Simulation summary

acetylacetone (enol) adsorbed on chlorinated monoclinic HfO2(-111), with 2.3 terminal Cl and 6.9 bridging Cl per nm² (non-dissociative adsorption, θ = 0.76 nm⁻²) was studied in r2SCAN+rVV10, where its adsorption-induced deformation energy of the surface equals 0.01 eV, its ΔE_def of the adsorbate equals 0.01 eV, its interaction energy of the deformed adsorbate and surface equals -0.58 eV and its nonlocal correlation contribution to the adsorption energy (dispersion) equals -0.36 eV.
Within r²SCAN, heavily germanium-doped 4H-SiC (P6_3mc) with 1.56% carbon-site substitution (7.6×10²⁰ cm⁻³) (periodic array of neutral dopants, site beside 4 Si (quasi-cubic), at the undoped r2SCAN lattice, site symmetry 3m) (remark: not checked against measurements; another form is close in energy, and other methods may prefer it) is found to have an average first-shell distance around germanium of 2.160 angstrom, a minimum nearest-neighbour distance of Ge of 2.160 angstrom, a length of the longest bond between germanium and its nearest neighbours of 2.161 angstrom, a displacement of the Ge atom from its ideal lattice site of 0.03 angstrom, an average nearest-neighbor distance of the replaced atom in the undoped crystal of 1.887 angstrom and an average relative change in lattice parameter for an unconstrained cell of 0.423 %.